zircon (ZrSiO₄), Si vacancy, charge -1, spin 1/2, about C1 symmetry, nucleus: Si with 4 O at 1.62 to 1.63 Å, 2.94 Å from the atom with the most spin / r²SCAN on HSE06 geometries (remark: the state is in doubt) / Voronoi spin population of the atom: 0.000 electrons
low-k OSG Si-O scission by 2 HF (aqueous, cluster model Si(CH₃)₃-OSiH₃), 3 additional explicit water molecules, 1 M preassociated etchant, direct pathway without adduct formation / B3LYP-D4/C-PCM (remark: this method missed its lab check) / ΔG at 25 °C from the lower to the upper of the two points defining the ωB97M-V barrier: 101.8 kJ mol⁻¹
the aqueous cleavage of the Si-O bond of Si(OH)3-OCH3 (a cluster model of deposited SiO2) by HF, 3 further explicit waters, etchant at 1 mol/L, associative path / PBE0-D3(BJ)/SMD//B3LYP-D4 (remark: this method missed its lab check) / G(reactant complex) − G(separated reactants) at 25 °C: 10.0 kJ mol⁻¹ / activation free energy from the separated reactants to the first transition state (Si–F bond formation) at 25 °C: 65.4 kJ mol⁻¹ / ΔG of the first intermediate (adduct) vs. separated reactants at 25 °C: 36.1 kJ mol⁻¹ / relative Gibbs energy of TS2 (2 H transfers, 25 °C, separated reactants = 0): 41.6 kJ mol⁻¹ / ΔG(separated reactants → adduct Int2) at 25 °C: 21.3 kJ mol⁻¹ / ΔG(separated reactants → Si-O cleavage TS3) at 25 °C: 24.8 kJ mol⁻¹
SiF4 adsorbed on bare AlN(10-10), coverage 1.08 per nm², intact / RPBE-D3//r²SCAN+rVV10 (remark: not checked against measurements; at best metastable, as a reacted form is lower in r2SCAN+rVV10) / adsorption energy E_ads (negative = exothermic): -0.43 eV
4H-silicon carbide, Si-on-C antisite, C(k) site, total magnetization 1 μ_B (q = +1) and 0 μ_B (q = 0) / HISS (remark: this method missed its lab check) / (+1/0) charge transition level above the VBM: 0.45 eV / (+1/0) charge transition level below the CBM: 3.23 eV
C interstitial at the Σ5 (210)/[001] symmetric tilt GB in NiSi₂ (fluorite structure), solute coverage of one atom per 1.30 nm² / DFT (PBEsol) (remark: not checked against measurements; the cut leaves faces that lie above the crystal's plain ones) / Δ(2γ_int) per solute atom in the Rice-Wang model, solute in the as-cleaved position (negative = embrittling): 0.54 eV
single Cu atom on freestanding pristine monolayer WSe₂ in the 1H phase, adatom at its binding site / r²SCAN+rVV10 / Bader charge of Cu: 0.22 e / Hirshfeld atomic spin moment, Cu: 0.41 Bohr magnetons / net spin moment: 1 Bohr magnetons / shortest copper–selenium distance: 2.36 angstrom / shortest copper–tungsten distance: 2.96 angstrom
bare TiN(100), reaction triazole → C2H2N3* + H* (by N-H scission, on the surface's metal atoms; triazole = 1,2,4-triazole), 1.16 nm² cell, gas at 10 Pa / transition-state theory on optB88-vdW//r²SCAN+rVV10 (remark: r2SCAN+rVV10 missed its lab check on sticking probabilities; with estimated vibrations) / k_B T² d ln k/dT for the reaction from the adsorbed state at 250 °C: 0.89 eV / log10 k_fwd (k_fwd in s⁻¹, adsorbed reactant) at 250 °C: 4.3 / lg(k_rev/s⁻¹), T = 250 °C: -1.5 / log10 of the probability of reaction per gas-surface collision at 250 °C: -2.8